DFT results

We ran MACE-MPA-0 (machine-learned potential) on CaZnIn in P-62m and found that its C44 is 28.24 GPa, its ν_VRH is 0.264, its vL (polycrystal) is 3.544 km s⁻¹, its polycrystalline transverse sound velocity is 2.007 km s⁻¹ and its Debye temperature derived from elastic moduli is 229.1 K.

When Mg2HfGa5 in I4/mmm is calculated with PET-OMAD-S (machine-learned potential), the C44 is 21.89 GPa, the ν_VRH is 0.292, the vL (polycrystal) is 4.013 km s⁻¹, the polycrystalline transverse sound velocity is 2.175 km s⁻¹ and the Debye temperature derived from elastic moduli is 280.1 K.

We ran MACE-MPA-0 (machine-learned potential) on Ni7Cu2 in P-62m and found that its C44 is 39.34 GPa, its ν_VRH is 0.337, its vL (polycrystal) is 5.415 km s⁻¹, its polycrystalline transverse sound velocity is 2.687 km s⁻¹ and its Debye temperature derived from elastic moduli is 402.1 K.

We ran Stillinger-Weber (force field) on CdZn3S2Te2 in P3m1 and found that its C44 is 28.14 GPa, its ν_VRH is 0.309, its vL (polycrystal) is 4.914 km s⁻¹, its polycrystalline transverse sound velocity is 2.581 km s⁻¹ and its Debye temperature derived from elastic moduli is 292.5 K.

When BaMgZn2 in R-3m is calculated with PET-OMat-S (machine-learned potential), the C44 is 5.95 GPa and the ν_VRH is 0.343.

We ran PET-OMat-S (machine-learned potential) on Nb2Mo6CN7 in P3m1 and found that its C44 is 235.6 GPa and its ν_VRH is 0.236.

We ran PET-OMat-S (machine-learned potential) on Zr3CoNi2Al3 in P-62m and found that its C44 is 80.58 GPa, its ν_VRH is 0.318, its vL (polycrystal) is 5.769 km s⁻¹, its polycrystalline transverse sound velocity is 2.982 km s⁻¹ and its Debye temperature derived from elastic moduli is 394.9 K.

When Zn5In2Te8 in I-4m2 is calculated with PET-OMAD-S+D3(BJ) (machine-learned potential), the C44 is 27.88 GPa, the maximum phonon frequency at Γ (simulation cell) is 218.8 cm^-1, the ν_VRH is 0.293, the vL (polycrystal) is 3.387 km s⁻¹, the polycrystalline transverse sound velocity is 1.831 km s⁻¹ and the Debye temperature derived from elastic moduli is 198.3 K.

When La2RuZn4 in P4/nmm is calculated with PET-OMat-S (machine-learned potential), the C44 is 33.36 GPa, the ν_VRH is 0.296, the vL (polycrystal) is 4.022 km s⁻¹, the polycrystalline transverse sound velocity is 2.163 km s⁻¹ and the Debye temperature derived from elastic moduli is 263.5 K.

We ran PET-OMAD-S (machine-learned potential) on MgCu2SiS4 in I-42m and found that its C44 is 40.27 GPa, its ν_VRH is 0.339, its vL (polycrystal) is 5.843 km s⁻¹, its polycrystalline transverse sound velocity is 2.881 km s⁻¹ and its Debye temperature derived from elastic moduli is 365.9 K.

We ran PET-OMat-S (machine-learned potential) on BaRh2In in R-3m and found that its C44 is 9.66 GPa, its ν_VRH is 0.332, its vL (polycrystal) is 3.534 km s⁻¹, its polycrystalline transverse sound velocity is 1.771 km s⁻¹ and its Debye temperature derived from elastic moduli is 197.8 K.

When Sc4CSn2 in I4/mmm is calculated with GGA-PBEsol, the C44 is 23.84 GPa, the ν_VRH is 0.266, the vL (polycrystal) is 5.466 km s⁻¹, the polycrystalline transverse sound velocity is 3.086 km s⁻¹ and the Debye temperature derived from elastic moduli is 373.1 K.

We ran r²SCAN on Rb2NaLiTe2 in P-4m2 and found that its C44 is 7.99 GPa, its ν_VRH is 0.279, its vL (polycrystal) is 2.957 km s⁻¹, its polycrystalline transverse sound velocity is 1.639 km s⁻¹ and its Debye temperature derived from elastic moduli is 165.7 K.

When Zr6CuTe2 in P-62m is calculated with PET-OMat-S (machine-learned potential), the C44 is 56.99 GPa, the ν_VRH is 0.302, the vL (polycrystal) is 4.839 km s⁻¹, the polycrystalline transverse sound velocity is 2.575 km s⁻¹ and the Debye temperature derived from elastic moduli is 307.2 K.

We ran MACE-MPA-0 (machine-learned potential) on RhCoNiAl3 in P3m1 and found that its C44 is 66.67 GPa and its ν_VRH is 0.313.

We ran PET-MAD-S 1.6 (machine-learned potential) on CsAuS2 in P4/mbm and found that its C44 is 12.43 GPa, its maximum phonon frequency at Γ (simulation cell) is 330.8 cm^-1, its ν_VRH is 0.289, its vL (polycrystal) is 2.904 km s⁻¹, its polycrystalline transverse sound velocity is 1.583 km s⁻¹ and its Debye temperature derived from elastic moduli is 170.1 K.

When Ta2MoSi2 in P4/mbm is calculated with MACE-MPA-0 (machine-learned potential), the C44 is 160.0 GPa, the ν_VRH is 0.288, the vL (polycrystal) is 5.890 km s⁻¹, the polycrystalline transverse sound velocity is 3.216 km s⁻¹ and the Debye temperature derived from elastic moduli is 435.2 K.

We ran PET-OMat-S (machine-learned potential) on Sc4Pd2Ag in R-3m and found that its C44 is 28.80 GPa, its ν_VRH is 0.369, its vL (polycrystal) is 4.397 km s⁻¹, its polycrystalline transverse sound velocity is 2.001 km s⁻¹ and its Debye temperature derived from elastic moduli is 244.7 K.

We ran r²SCAN on K3Ag3Sb2 in R-3m and found that its C44 is 12.64 GPa, its ν_VRH is 0.288, its vL (polycrystal) is 2.811 km s⁻¹, its polycrystalline transverse sound velocity is 1.535 km s⁻¹ and its Debye temperature derived from elastic moduli is 162.0 K.

We ran PET-OMAD-S (machine-learned potential) on SnHgS2 in R-3m and found that its C44 is 5.41 GPa and its ν_VRH is 0.271.

When Hg2ZnSTe2 in P3m1 is calculated with GGA-PBEsol, the C44 is 13.89 GPa, the ν_VRH is 0.351, the vL (polycrystal) is 3.141 km s⁻¹, the polycrystalline transverse sound velocity is 1.504 km s⁻¹ and the Debye temperature derived from elastic moduli is 163.8 K.

We ran PET-MAD-S 1.6 (machine-learned potential) on W3Mo2Si10 in I4/mmm and found that its C44 is 186.7 GPa and its ν_VRH is 0.154.

When Sc4Pt2CuZn in R-3m is calculated with MACE-MPA-0 (machine-learned potential), the C44 is 37.88 GPa, the ν_VRH is 0.313, the vL (polycrystal) is 4.369 km s⁻¹, the polycrystalline transverse sound velocity is 2.279 km s⁻¹ and the Debye temperature derived from elastic moduli is 290.3 K.

We ran PET-OMat-S (machine-learned potential) on Ru2CoNi3 in P3m1 and found that its C44 is 78.96 GPa, its ν_VRH is 0.307, its vL (polycrystal) is 5.893 km s⁻¹, its polycrystalline transverse sound velocity is 3.110 km s⁻¹ and its Debye temperature derived from elastic moduli is 451.5 K.

We ran EAM (force field) on Fe2Co2PtNi in P-3m1 and found that its C44 is 57.74 GPa, its ν_VRH is 0.358, its vL (polycrystal) is 5.101 km s⁻¹, its polycrystalline transverse sound velocity is 2.400 km s⁻¹ and its Debye temperature derived from elastic moduli is 357.0 K.

When In6AlP7 in R3m is calculated with GFN1-xTB (tight binding), the C44 is 23.58 GPa, the ν_VRH is 0.330 and the empirically estimated Vickers hardness is 3.919 GPa.

When Sr2Pd3ZnSi4 in P-4m2 is calculated with PET-OMat-S (machine-learned potential), the C44 is 44.34 GPa and the ν_VRH is 0.319.

We ran MACE-MPA-0 (machine-learned potential) on Ti6Zn7 in R-3m and found that its C44 is 47.52 GPa, its maximum phonon frequency at Γ (simulation cell) is 262.6 cm^-1, its ν_VRH is 0.304, its vL (polycrystal) is 5.220 km s⁻¹, its polycrystalline transverse sound velocity is 2.768 km s⁻¹ and its Debye temperature derived from elastic moduli is 369.3 K.

When Hf4NbZn5 in P4/mmm is calculated with MACE-MPA-0 (machine-learned potential) (remark: doubtful: the cell is unstable against strain in DFT), the C44 is 84.81 GPa and the ν_VRH is 0.346.

We ran PET-OMat-S (machine-learned potential) on SrSe3 in P-42_1m and found that its C44 is 17.62 GPa, its maximum phonon frequency at Γ (simulation cell) is 241.6 cm^-1, its ν_VRH is 0.260, its vL (polycrystal) is 3.395 km s⁻¹, its polycrystalline transverse sound velocity is 1.933 km s⁻¹ and its Debye temperature derived from elastic moduli is 214.1 K.

We ran PET-OMat-S (machine-learned potential) on RhCo3Pt2 in P-3m1 and found that its C44 is 81.45 GPa, its ν_VRH is 0.256, its vL (polycrystal) is 4.718 km s⁻¹, its polycrystalline transverse sound velocity is 2.703 km s⁻¹ and its Debye temperature derived from elastic moduli is 377.0 K.

When CoPdNi2 in P4/mmm is calculated with EAM (force field), the C44 is 83.54 GPa, the ν_VRH is 0.341, the vL (polycrystal) is 4.879 km s⁻¹, the polycrystalline transverse sound velocity is 2.397 km s⁻¹ and the Debye temperature derived from elastic moduli is 349.0 K.